Computed values

rev-vdW-DF2 with HSE06 band edges run on Aurivillius-phase strontium bismuth tantalum oxide (Cmc2₁, #36), Au at an interstitial site, using elemental reference phases for the atomic chemical potentials (remark: a lower state may be missing; not checked against measurements) finished: formation energy with Fermi level in mid gap = 2.60 eV, most stable charge with Fermi level in mid gap = 1 e
r²SCAN+rVV10 with HSE06 band edges run on stibnite diantimony trisulfide (Pnma, #62), Ag at an interstitial site, using elemental reference phases for the atomic chemical potentials (remark: a lower state may be missing; not checked against measurements) finished: formation energy with Fermi level in mid gap = 0.57 eV, most stable charge with Fermi level in mid gap = 1 e
rev-vdW-DF2 with HSE06 band edges run on GaAl₇N₈ (Cm, #8), vanadium-for-Al substitution, ordered alloy, Wyckoff position 4b coordinated by 4 N atoms at 1.89 Å on average, using elemental reservoirs (remark: not checked against measurements) finished: formation energy with Fermi level in mid gap = 2.41 eV, most stable charge with Fermi level in mid gap = 1 e
rev-vdW-DF2 with HSE06 band edges run on ceria (CeO2) (Fm-3m), Li on Ce's site, with the pure elements as reservoirs (remark: not checked against measurements) finished: formation energy with Fermi level in mid gap = 9.09 eV, most stable charge with Fermi level in mid gap = -3 e
rev-vdW-DF2 with HSE06 band edges run on Al₈SbAs₇ (F4̄3m, #216), N-for-Sb substitution, ordered structure, atoms exchanged with the bulk elements (remark: not checked against measurements) finished: formation energy with Fermi level in mid gap = -1.59 eV, most stable charge with Fermi level in mid gap = 0.00 e
rev-vdW-DF2 with HSE06 band edges run on MgZn₃Se₄ (P4̄3m, #215), Ta at an interstitial site, ordered structure, atoms exchanged with the bulk elements (remark: a lower state may be missing; not checked against measurements) finished: formation energy with Fermi level in mid gap = 3.72 eV, most stable charge with Fermi level in mid gap = 2 e
HSE06 run on MgZn₇Se₈ (F4̄3m, #216), Gd-for-Zn substitution, ordered alloy, Wyckoff position 4b coordinated by 4 Se atoms at 2.47 Å on average, using elemental reservoirs (remark: the guest's 4f shell is frozen; not checked against measurements) finished: formation energy with Fermi level in mid gap = -1.80 eV, most stable charge with Fermi level in mid gap = 1 e, formation energy with Fermi level at valence band top (charge +1) = -3.05 eV
r²SCAN+rVV10 with HSE06 band edges run on CdI2-type hafnium(IV) sulfide, Pd at an interstitial site, using elemental reference phases for the atomic chemical potentials (remark: a lower state may be missing; not checked against measurements) finished: formation energy with Fermi level in mid gap = 0.20 eV, most stable charge with Fermi level in mid gap = 0.00 e
HSE06 run on InAl3P4 (P-43m), Cl on P's site, an ordered alloy, with the pure elements as reservoirs (remark: not checked against measurements) finished: formation energy with Fermi level in mid gap = 0.87 eV, most stable charge with Fermi level in mid gap = 2 e, formation energy with Fermi level at valence band top (charge +2) = -1.54 eV, formation energy with Fermi level at valence band top (charge 0) = 1.79 eV
HSE06 run on InAlP₂ (P4̄m2, #115), N at an interstitial site, using elemental reference phases for the atomic chemical potentials (remark: a lower state may be missing; not checked against measurements) finished: formation energy with Fermi level in mid gap = 1.89 eV, most stable charge with Fermi level in mid gap = -1 e, formation energy with Fermi level at valence band top (charge +1) = 1.67 eV, formation energy with Fermi level at valence band top (charge 0) = 2.01 eV, formation energy with Fermi level at valence band top (charge -1) = 3.02 eV
rev-vdW-DF2 with HSE06 band edges run on hafnium zirconate (P1̄, #2), Ba-for-Zr substitution, ordered structure, atoms exchanged with the bulk elements (remark: not converged with the cell's size; not checked against measurements) finished: formation energy with Fermi level in mid gap = 6.10 eV, most stable charge with Fermi level in mid gap = -2 e
r²SCAN+rVV10 with HSE06 band edges run on rhombohedral Bi2Se3 (R-3m), interstitial Ag, with the pure elements as reservoirs (remark: a lower state may be missing; not checked against measurements) finished: formation energy with Fermi level in mid gap = 0.16 eV, most stable charge with Fermi level in mid gap = 1 e